## SrHgSiTe4 (C2)
r2SCAN results
ρ: 5.66 g/cm3
E_compound − E_competing phases: 24 meV/atom
energy of cohesion: 2.95 eV per atom

## BiAuSr2 (Fm-3m, No. 225)
HSE06 results
calculated energy gap: 0.65 eV

## YbScNiSi2 (C2/m)
r2SCAN results
shear modulus G: 67.4 GPa
modulus of elasticity in tension: 166 GPa

## RbCoI4 (P-1)
r²SCAN+U+rVV10 results
ρ: 4.33 g/cm3
E_compound − E_competing phases: 103 meV/atom